Simulation summary

HSE06 hybrid DFT run on monoclinic hafnia, Cu_i-La_Hf pair, net spin 0 μB at charge +2 and 1 μB at charge +1, in a metastable form at charge +1 finished: configuration-coordinate difference ΔQ between the q = +2 and q = +1 equilibrium geometries = 2.05 amu^½ Å, peak atomic displacement for the +2/+1 charge-state pair = 0.11 Å
PBE0-D3(BJ)//ωB97X-D3(BJ) run on gas-phase dissociative electron attachment e⁻ + ScPhCl2 → ScCl2 + Ph⁻ (remark: not checked against measurements) finished: thermodynamic threshold energy at 0 K = 2.53 eV
DFT (PBEsol) run on Pd_5/ML-MoSe2 (ML = monolayer), unreacted with the surface (remark: the same calculation in r2SCAN+rVV10 missed its lab check) finished: energy of the non-flat (heaped or upright) geometry referenced to the flat-lying geometry = -0.26 eV
r2SCAN+rVV10 run on amorphous SiO2 of ordinary density, built by bond switching, one NO molecule, at one cell's bottleneck, in a ring of 9 Si and 9 O atoms, centred 2.1 Å from the nearest atom of the undisturbed glass, closest contact N to O 2.42 Å, at the transition state (remark: the glass is a bond-switching model; the search can miss sites where the gas takes an electron or reacts) finished: highest harmonic eigenfrequency of the guest with the glass immobilised = 1950 cm⁻¹, harmonic wavenumber ν̃ of the 2nd highest guest mode in a rigid glass matrix = 320 cm⁻¹, 3rd highest harmonic frequency of the guest (host atoms fixed) = 270 cm⁻¹, 4th highest harmonic frequency of the guest (host atoms fixed) = 160 cm⁻¹, 5th highest harmonic frequency of the guest (host atoms fixed) = 110 cm⁻¹
r2SCAN+rVV10 run on LaAlO3 in non-crystalline form, reaction La-O + HCl → La-Cl + H-O of one molecule with one La-O bond, at one 2.5 Å bond picked for a low transition state, with the attacked La bonded to 6 O, and the leaving O to 1 Al and 3 La at angles of 91°, 111° and 141° to the bond, in the product (remark: a learned potential made the glass; other bonds change too; the molecule falls apart with no barrier) finished: separation between the La under attack and the departing O = 3.78 Å, La(attacked)–Cl(molecule) distance = 2.81 Å, distance between the Cl of the molecule and the transferred H = 1.89 Å, distance between the leaving-group oxygen and the transferring hydrogen = 0.99 Å
HSE06//r2SCAN+rVV10 run on hydroxylated α-Al2O3(1-102), with 4.1 terminal OH and 4.1 bridging OH per nm², after adsorbing 4.9 HF per nm², removal of one surface atom as AlF3(g), 1.22 nm² cell (remark: not checked against measurements; an upper bound; the starting surface has a lower form) finished: ΔE_removal at the most favorable site found, with any ligands drawn from the surface = 4.39 eV
RPBE at r2SCAN's lattice run on CuAu-I ordered InGaAs2, H_i-Zn_Ga pair, In and Ga in alternate (001) planes (the real alloy is mostly random), charge 0, Cs symmetry, local vibrational mode: the 3rd highest of 3, a bend or wag of H across its bond to As finished: harmonic frequency calculated in the 64-atom host supercell with one k-point = 406 cm⁻¹
HSE06 hybrid DFT run on C on Si's site near the interface of nitrided SiO2 on the polar faces of 4H-SiC, 1.1 Å into the 4H-SiC from interface 2, the C face, (000-1), of 4H-SiC against nitrided SiO2, at a site bonded to 2 C + 2 N (remark: one site in one model; one charge is only metastable; its depth differs with its charge; this method missed its lab check) finished: Fermi level above the 4H-SiC VBM at which charge states -2 and -4 have equal formation energy = 4.01 eV, depth of the -2/-4 charge transition level below the conduction band edge of 4H-SiC = -0.88 eV, thermodynamic transition level ε(-2/-4) relative to the valence band maximum of amorphous SiO2 = 6.29 eV, CTL (-2/-4) depth below the a-SiO2 CBM = 1.18 eV, Fermi level above the 4H-SiC VBM at which charge states -3 and -4 have equal formation energy = 3.89 eV, depth of the -3/-4 charge transition level below the conduction band edge of 4H-SiC = -0.76 eV